Simulation summary

Task: estimate the r2SCAN+rVV10 and r2SCAN result for monoclinic InGaTe3 (Cc, #9).
Answer: strongest infrared line 171 cm-1, strongest infrared line's intensity 138 km/mol, total infrared intensity 740 km/mol and highest polar longitudinal frequency 228 cm-1

Q: What does r2SCAN give for K3Tm(PO4)2 (P21/m)?
A: The strongest infrared line is 1012 cm-1, the strongest infrared line's intensity is 1853 km/mol, the total infrared intensity is 8070 km/mol and the highest polar longitudinal frequency is 1136 cm-1.